iridium(IV) oxide [P4_2/mnm], interstitial B (B(i)) diffusion, highest saddle point on the [001] migration path, B adjacent to 4 O by r2SCAN -> shortest B-O interatomic distance 1.40 Å, distance from B to the nearest ideal O lattice site 1.63 Å, B jump distance 0.93 Å